DFT results

Within r²SCAN+rVV10, the (20-1) surface of Tc2SBr2Cl4 (C2/m) is found to have an E_surf of 0.2 J/m2.
WV8Ge(010) (P2/m) was studied in r2SCAN, where its E_surf equals 2.6 J/m2.
The (10-1) surface of La2CuNiO5 (P2/c) was studied in r²SCAN+U (remark: may be polar), where its E_surf equals 1.7 J/m2.
Co5SiB2(001) (I4/mcm) was studied in r2SCAN, where its E_surf equals 2.4 J/m2.